Computed values

According to an independent-particle absorption spectrum (r²SCAN+rVV10, shifted to HSE06's gap), AgAlTe2 (space group I-42d) has a limiting solar efficiency of a film 100 nm thick of 9.3 %, a birefringence at 589 nm of 0.025, a refractive index at 589 nm of 3.06 and a calculated height of the onset of absorption above the band gap of 0.18 eV.

According to an independent-particle absorption spectrum (r²SCAN+rVV10, shifted to HSE06's gap), rhombohedral ordered Ba2SbI0.5Cl0.5 (space group R-3m, No. 166) has a limiting solar efficiency of a film 100 nm thick of 22.7 %, a birefringence at 589 nm of 0.146, a refractive index at 589 nm of 2.86 and a calculated height of the onset of absorption above the band gap of 0.11 eV.

According to an independent-particle absorption spectrum (r²SCAN+rVV10, shifted to HSE06's gap), tetragonal AsCuSe4Zn (space group I-4, No. 82) has a limiting solar efficiency of a film 100 nm thick of 23.3 %, a birefringence at 589 nm of 0.154, a refractive index at 589 nm of 3.08 and a calculated height of the onset of absorption above the band gap of 0.11 eV.

According to r²SCAN with independent particles and HSE06's gap, Ge2TeSe (space group Cm) has a limiting solar efficiency of a film 100 nm thick of 24.0 %.

At the r²SCAN with independent particles and HSE06's gap level, α-GeSe (space group Pnma) shows a limiting solar efficiency of a film 100 nm thick of 14.7 %.

At the r²SCAN with independent particles and HSE06's gap level, Pd3V2S8 (space group Pbam) shows a limiting solar efficiency of a film 100 nm thick of 26.5 %.

According to an independent-particle absorption spectrum (r²SCAN+rVV10, shifted to HSE06's gap), Cs2InSbCl6 (space group Fm-3m) has a limiting solar efficiency of a film 100 nm thick of 16.9 %, a birefringence at 589 nm of 0.000, a refractive index at 589 nm of 2.76 and a calculated height of the onset of absorption above the band gap of 0.03 eV.

At the an independent-particle absorption spectrum (r²SCAN+rVV10, shifted to HSE06's gap) level, trigonal AsITe (space group P3m1, No. 156) shows a limiting solar efficiency of a film 100 nm thick of 27.5 %, a birefringence at 589 nm of 0.779, a refractive index at 589 nm of 4.95 and a calculated height of the onset of absorption above the band gap of 0.12 eV.

At the an independent-particle absorption spectrum (r²SCAN+rVV10, shifted to HSE06's gap) level, RbGeI3 (space group R3c) shows a limiting solar efficiency of a film 100 nm thick of 21.7 %, a birefringence at 589 nm of 0.091, a refractive index at 589 nm of 3.16 and a calculated height of the onset of absorption above the band gap of 0.11 eV.